DFT (PBEsol) run on ordered In0.5Ga0.5S, two-dimensional structure finished: CBM depth below vacuum = 4.31 eV
DFT (LDA) run on tetragonal ZrSnS4 (P-4m2, tetragonal) finished: volume = 20.8 Å³ per atom
SevenNet-l3i5 (machine-learned potential) run on rhombohedral ZrNbCN (R3m, rhombohedral) finished: E_f = -1.06 eV per atom
GW (G0W0 from LDA) run on LiI (Fm-3m) finished: calculated direct band gap = 5.942 eV; vs measured: band gap 5.9 eV
MACE-MPA-0 (machine-learned potential) run on trigonal B4Al2N5P (P3m1, trigonal) (remark: without LO-TO splitting) finished: highest-frequency Γ mode without LO–TO splitting = 1125 cm⁻¹
PBE+U run on tetragonal Ba2LaMn2O7 (I4/mmm, tetragonal) finished: net spin moment = 0.58 μ_B/atom
TASK run on orthorhombic Cd2HgS2Se (Imm2, orthorhombic) finished: hole conductivity effective mass (directional harmonic mean) = 0.341 mₑ
DFT (LDA) run on rhombohedral ZrSiC2 (R3m, rhombohedral), uniaxially strained by +1.5% along [0001] finished: energy relative to the unstrained structure = 2.938 meV atom⁻¹, uniaxial stress (tension positive) = 4.916 GPa
PET-MAD-S 1.6 (machine-learned potential) run on tetragonal NaSr2SiBr (P4mm, tetragonal) finished: lowest zone-centre optic mode frequency (negative when imaginary) = 46.46 cm⁻¹
DFT (PBE) run on monoclinic NiPt3GeSi3 (Pm, monoclinic), -2.4% (010) biaxial strain finished: density of states N(E) averaged over approximately EF ± 0.2 eV = 0.289 states/eV per atom, energy relative to the unstrained structure = 12.69 meV atom⁻¹, mean biaxial stress (tension positive) = -5.933 GPa
DFT (PBEsol) run on CdCu2O3 (P3m1), -1.6% biaxial strain in the (0001) plane finished: calculated E_gap = 0.00 eV
DFT (PBEsol) run on tetragonal SrAu2O4 (I41/a, tetragonal) (remark: doubtful) finished: hole conductivity effective mass (directional harmonic mean) = 3.593 mₑ
DFT (r2SCAN) run on NbSe2, sheet, +1% biaxial strain in its plane finished: workfunction = 5.75 eV
DFT (PBEsol) run on cubic ordered BaZr0.5Ti0.5O3 (Fm-3m, cubic), +4.5% (001) biaxial strain finished: volume = 14.5 Å³ per atom
DFT (PBE) run on HfVS4, two-dimensional structure finished: density of states N(E) averaged over approximately EF ± 0.2 eV = 0.439 states/eV per atom, spin polarization around the Fermi energy = 85.99 %, maximum local spin moment = 0.968 Bohr magnetons
DFT (PBE) run on SnPtS4, two-dimensional structure, +1.2% in-plane biaxial strain finished: energy relative to the unstrained structure = 3.379 meV atom⁻¹, average in-plane stress σ2D (+ tensile, − compressive) = 1.135 N/m
hybrid DFT (HSE06) run on monoclinic In2Ga3AlAs6 (Cm, monoclinic), +1.5% (001) biaxial strain finished: calculated E_gap = 0.84 eV
DFT (PBEsol) run on tetragonal TiWNiCu (P4mm, tetragonal) finished: density of states N(E) averaged over approximately EF ± 0.2 eV = 0.735 states/eV per atom, average vF = 2.598 10⁵ m/s
DFT (PBE) run on GaAl3O6 (R-3) finished: volume = 9.6 Å³ per atom
PBE0@PBE run on tetragonal ordered Hf0.25Zr0.75O2 (P-4m2, tetragonal) finished: calculated E_gap = 6.87 eV
PET-OMat-S (machine-learned potential) run on orthorhombic NbOTe (Pmn21, orthorhombic) (remark: without LO-TO splitting) finished: highest-frequency Γ mode without LO–TO splitting = 458 cm⁻¹
PBE+U run on monoclinic Li5Fe2Ni5O12 (C2, monoclinic) finished: maximum local spin moment = 4.230 Bohr magnetons
SevenNet-0 (machine-learned potential) run on Ga2Se2Te (R-3m) (remark: doubtful: it includes the strain energy of another functional's geometry) finished: E_f = -0.36 eV per atom
DFT (PBEsol) run on In3PAs2 (Imm2) finished: density = 5.330 g/cm3, mean nearest-neighbor separation = 2.579 angstrom, a = 4.259 angstrom, cell length b = 12.78 angstrom, c-axis length = 6.015 angstrom, average In-site bond length (4 nearest neighbors) = 2.607 angstrom
DFT (PBEsol) run on monoclinic BaHg2Si2Te7 (Pc, monoclinic) finished: E_f = -0.30 eV per atom
PBEsol+D3(BJ) run on tetragonal ordered Cs0.5Li0.5AuCl3 (I-4m2, tetragonal) finished: volume = 26.6 Å³ per atom
DFT (PBEsol) run on tetragonal ordered MgS0.5Se0.5 (P-4m2, tetragonal) finished: compression modulus = 53 GPa
WC run on CsCu2Cl3 (Cmcm) (remark: doubtful: it relaxed to a cell whose proportions differ from the given one's by over 8%) finished: E_f = -1.06 eV per atom
PBE+D3(BJ) run on trigonal ordered WSe1.75Te0.25 (P3m1, trigonal), (0001) biaxial strain, ε∥ = -3.6%, ε⊥ = 0 finished: energy relative to the unstrained structure = 41.24 meV atom⁻¹, mean biaxial stress (tension positive) = -9.781 GPa
DFT (PBEsol) run on tetragonal Zn3S2Se (I-4m2, tetragonal) finished: E_f = -0.76 eV per atom
DFT (LDA) run on orthorhombic ScBN2 (Cmm2, orthorhombic), in the AlBN2 lattice finished: density of states N(E) averaged over approximately EF ± 0.2 eV = 0.205 states/eV per atom, average vF = 5.126 10⁵ m/s
DFT (PBE) run on rhombohedral Sc4YAl2N7 (R3m, rhombohedral) (remark: doubtful: the gap is so narrow that the bands may be crossed or inverted) finished: calculated direct band gap = 1.028 eV